Simulation summary

KTaO3 [Pm-3m]
functional: G0W0@r²SCAN (with r²SCAN's spin-orbit coupling added)
minimum vertical band gap from one-shot GW with spin-orbit coupling: 4.39 eV
calculated difference between the direct and fundamental band gaps (G0W0+SOC): 0.65 eV

Ag2ZnGeTe4 [I-4]
functional: G0W0@r²SCAN (with r²SCAN's spin-orbit coupling added)
minimum vertical band gap from one-shot GW with spin-orbit coupling: 0.71 eV
calculated difference between the direct and fundamental band gaps (G0W0+SOC): 0.00 eV

La10Bi8O27 [P1]
functional: G0W0@r²SCAN (with r²SCAN's spin-orbit coupling added)
minimum vertical band gap from one-shot GW with spin-orbit coupling: 2.61 eV
calculated difference between the direct and fundamental band gaps (G0W0+SOC): 0.00 eV

Hg2GeTe4 [I-4]
functional: G0W0@r²SCAN (with r²SCAN's spin-orbit coupling added)
minimum vertical band gap from one-shot GW with spin-orbit coupling: 0.60 eV
calculated difference between the direct and fundamental band gaps (G0W0+SOC): 0.00 eV